With r2SCAN, we obtain for Lu5Sb3S (P63/mcm) an enthalpy of formation of -1.3 eV/atom. Calculations on CuAlSiTe4 (I-4) with HSE06 yield an enthalpy of formation of -0.3 eV/atom. Calculations on KTlZn2P2 (P-3m1) with HSE06 (remark: doubtful: it includes the strain energy of another functional's geometry) yield an enthalpy of formation of -0.3 eV/atom. Calculations on LiBaCoH6 (F-43m) with MACE-MPA-0 (machine-learned potential) yield an enthalpy of formation of -0.4 eV/atom. With PBEsol, we obtain for Hf8Zn (I4/mmm) an enthalpy of formation of 0.0 eV/atom. With HSE06, we obtain for Rb3RhO4 (I4/mmm) (remark: doubtful: it includes the strain energy of another functional's geometry) an enthalpy of formation of -1.0 eV/atom. With HSE06, we obtain for Li2BeSn (F-43m) an enthalpy of formation of -0.2 eV/atom. With r2SCAN, we obtain for TlGeTe3 (P21/m) (remark: doubtful: it includes the strain energy of another functional's geometry) an enthalpy of formation of 0.0 eV/atom. Calculations on Li2CaAsP (I4mm) with HSE06 (remark: doubtful: it includes the strain energy of another functional's geometry) yield an enthalpy of formation of -0.9 eV/atom. With LDA, we obtain for A15 V3Pd (Pm-3n) an enthalpy of formation of -0.2 eV/atom. With RPA@r2SCAN, we obtain for NaAlS2 (P-3m1) (remark: doubtful: it includes the strain energy of another functional's geometry) an enthalpy of formation of -1.5 eV/atom. With mBEEF, we obtain for Cd2Hg2Te3S (P1) an enthalpy of formation of -0.4 eV/atom. With r2SCAN, we obtain for BaSr2Sc4O9 (R-3m) an enthalpy of formation of -3.6 eV/atom. With LDA, we obtain for WAs (Cmcm) (remark: doubtful: it includes the strain energy of another functional's geometry) an enthalpy of formation of 0.1 eV/atom. Calculations on InVO4 (I4_1/a) with HSE06 yield an enthalpy of formation of -2.1 eV/atom. Calculations on Y2Cu2Te (P-6m2) with HSE06 yield an enthalpy of formation of -0.8 eV/atom.